Computed values

formula, space group, case, theory, remark, ionization energy [eV]
FrAuI2Cl, I4/mmm, "(100) surface, 12.2 Å film", r2SCAN, -, 6.06
CdHgOSe (1 0 0), #29, 16.7 Å film, PBEsol, -, 5.41
K2Na2ThO4 (0 0 1), #12, 14.2 Å film, rMS-RPBEl, -, 2.40
SnGeTe2, #160, "two-dimensional crystal, 1 layer", HSE06, doubtful, 5.00